Simulation summary

- Si(100)-(2×1):Cl with one Cl on each dimer atom, etch step (*Ge)(*Si)SiCl2 + Cl(g) → (*Si)SiCl3 + *Ge• (Cl• breaking the Si-Ge back bond, from the Si side; once the site has reacted with 1 Cl2; Ge in place of one of the site's Si neighbours), 1.18 nm² surface cell: HSE06-D3(BJ)//r2SCAN+rVV10 with a ωB97M-V cluster correction (remark: not checked against measurements; includes the strain of a crowded layer; without the halogen atom's spin-orbit coupling) adsorption energy before reaction (negative if bound) -0.20 eV, reaction energy (from the separated reactants to the product) -2.73 eV
- α-quartz SiO2(0001) with 9.7 geminal silanols per nm², etch step (*O)SiF3 + H2(g) → *OH + SiHF3(g) (H2 breaking the last Si-O back bond; once the site has reacted with 1 HF), 1.44 nm² cell: HSE06-D3(BJ)//r2SCAN+rVV10 with a ωB97M-V cluster correction (remark: not checked against measurements) adsorption energy before reaction (negative if bound) -0.10 eV, reaction energy (from the separated reactants to the separated products) 1.06 eV, reaction energy (from the separated reactants to the adsorbed products, before desorption) 0.65 eV, desorption energy of the gaseous product 0.41 eV